[r²SCAN+rVV10] bare InAs (110) substrate, S atom (in SH; bonded to H, and to In of the surface) of the adsorbed product of the step H2S → SH* + H* (H2S dissociates at a bond to H), coverage 0.64 per nm² (remark: the product may have lower forms): bond length S-H = 1.35 Å, bond length S-In (to the surface) = 2.43 Å, height above the adsorbate-free surface's top heavy atom = 1.8 Å
[r²SCAN+rVV10] clean (110)-oriented AlSb surface, reaction PH2C(CH3)3(g) → PHC(CH3)3* + H* (dissociative adsorption; PHC(CH3)3 goes to the Al atom and H to the Sb atom) at two bonded surface atoms (bare Al and bare Sb), 1.61 nm² cell: length of the new P-Al bond in the product = 2.35 Å, length of the new H-Sb bond in the product = 1.70 Å
[r²SCAN+rVV10 on rescaled r²SCAN geometries] orthorhombic TiSi (titanium monosilicide) (space group Pnma), S hopping between interstitial positions (remark: not checked against measurements): migration barrier for diffusion along [010] (without zero-point energy) = 1.50 eV, migration barrier for diffusion along [010] (with zero-point energy from r2SCAN) = 1.49 eV
[transition-state theory on RPBE//r²SCAN+rVV10] bixbyite-structured In2O3 (111) surface without adsorbates, etch step *InF2 + HF(g) → *InF2-F + H (on 1 O), where F is shared with In and In (HF splitting its H-F bond; once the site has reacted with 2 HF), 1.78 nm² cell (remark: not checked against measurements; a lower path may exist): log10 of the rate of crossing the barrier in s⁻¹ (from the gas at 1 Torr, per free site, 600 °C) = -3.3, log10 of the rate constant of crossing the barrier in s⁻¹ (from the adsorbed state, 25 °C) = -15.5, log10 of the rate constant of crossing the barrier in s⁻¹ (from the adsorbed state, 250 °C) = -3.5, log10 of the rate constant of crossing the barrier in s⁻¹ (from the adsorbed state, 600 °C) = 2.9